OFR2 predicts that Zr₃Nb₃Ir₂ (R32, No. 155) has a computed band gap of 0.00 eV.
HSE gives Tl₂SBr₂Cl₄ (I4/mmm, No. 139) a mean atomic volume of 28.9 A^3/atom.
HSE predicts that Ga₃AlN₂Sb₂ (Cmm2, No. 35) (with the lattice vectors of Ga₃AlN₂As₂) has a DOS near EF (about ±0.2 eV) of 0.241 states/eV per atom.
HSE gives Ti6LiAs2 (P-62m) (remark: without LO-TO splitting) a top zone-centre optical mode of 619 cm⁻¹.
PET-MAD-S 1.6 (machine-learned potential) predicts that K₂CaCdSb₂ (P-4m2, No. 115) (-1.2% [100] uniaxial strain) (remark: without LO-TO splitting) has a top zone-centre optical mode of 208 cm⁻¹.
LDA predicts that YLa₂Ga₃ (P4/mmm, No. 123) has a mean atomic volume of 23.9 A^3/atom.
GGA-PBEsol gives Ag₂CdSnS₄ (Pm, No. 6) a lowest q = 0 optical phonon frequency ν_opt (minus sign if imaginary) of 27.03 cm⁻¹.
HSE gives W₂Ni (Cmmm, No. 65) (with the lattice vectors of W₂Mo) (remark: without LO-TO splitting) a top zone-centre optical mode of 169 cm⁻¹.